At the r2SCAN+D3(BJ) level, Sn2TeO6 (#162) shows an effective mass of electrons of 1.46 m₀.

According to AK13, ordered Sc0.25In0.5Al0.25N (#123) has an effective mass of electrons of 0.17 m₀.

At the DFT-PBEsol level, CaBi2SnO6 (R3) shows an effective mass of electrons of 1.15 m₀.

At the DFT-PBEsol level, strontium hafnium oxide (SrHfO3) (#63) shows an effective mass of electrons of 0.57 m₀.

At the DFT-r2SCAN level, BeCu2SiTeSe3 (#1) shows an effective mass of electrons of 0.29 m₀.

According to GLLB-SC, calcium ferrite-type CaAl2O4 (#62) (at 16 GPa) has an effective mass of electrons of 0.87 m₀.

At the HSE06+D3(BJ) level, C8O4Se2 (#29) (on the lattice of C8O4S2) shows an effective mass of electrons of 2.38 m₀.

According to LAK, Cs3TaO4 (#44) has an effective mass of electrons of 0.52 m₀.